DFT results

- Sc₂Cu₂Sn (Cmmm, orthorhombic): r²SCAN width of hyperbolic range 0.00 eV, mean interband ε2 from 800 to 2500 nm 28
- Sc₃ZrB₈ (P6/mmm, hexagonal): r²SCAN width of hyperbolic range 0.00 eV, mean interband ε2 from 800 to 2500 nm 16
- Nb5Rh4Pd (P4/mmm): r²SCAN width of hyperbolic range 0.00 eV, mean interband ε2 from 800 to 2500 nm 35
- AuZn8Ga2 (C2/m): r²SCAN width of hyperbolic range 0.00 eV, mean interband ε2 from 800 to 2500 nm 84